When monoclinic ordered Mg0.5Cd0.5S (Cm) is calculated with vdW-DF-cx, the harmonic average of the effective mass of holes over crystal directions is 0.548 m₀.